Computed values

LaBiAl2O6 [P4/nbm, tetragonal] | PBE | hole mass (harmonic mean over directions): 1.032 m_e
zirconium orthogermanate (ZrGeO4) [P-4m2, tetragonal] | PBEsol (remark: doubtful) | hole mass (harmonic mean over directions): 1.500 m_e
trigonal tellurium [P3_121, trigonal], (0001) plane strained biaxially by +1% | PBE (remark: doubtful: the gap is so narrow that the bands may be inverted) | hole mass (harmonic mean over directions): 0.125 m_e; vs experiment: unstrained Te (P3121): hole mass 0.19 m_e
SnBiSbTe4, two-dimensional crystal, uniaxial ΔL/L0 = +2% along the in-plane direction orthogonal to a shortest lattice vector | LDA | hole mass (harmonic mean over directions): 0.383 m_e
high quartz (silicon(IV) oxide) | PBE (remark: doubtful) | hole mass (harmonic mean over directions): 2.739 m_e
LaSnAlTiO6 [F-43m, cubic] | PBE (remark: doubtful) | hole mass (harmonic mean over directions): 0.843 m_e
MgZn2O3 [P3m1, trigonal], at a pressure of 8 GPa | PBEsol (remark: doubtful) | hole mass (harmonic mean over directions): 0.639 m_e
ordered In0.75Ga0.25Se [P3m1, trigonal], +1% [11-20] uniaxial strain | PBE+D3(BJ) (remark: doubtful: the gap is so narrow that the bands may be inverted) | hole mass (harmonic mean over directions): 0.102 m_e